Simulation summary

With hybrid DFT (HSE06), we obtain for B$_{5}$P$_{2}$AsSb$_{2}$ (P1) a calculated E$_{gap}$ of 1.6 eV.